Simulation summary

With rev-vdW-DF2, we obtain for Ge4SSe2Te [Pm] (-1% biaxial strain in the (001) plane) a lattice parameter along the a axis of 4.431 Å, a b of 3.875 Å, a lattice parameter c of 11.13 Å, a ρ_calc of 5.282 g/cm³, an average nearest-neighbor distance of 2.554 Å and a min. S–1NN distance of 2.424 Å.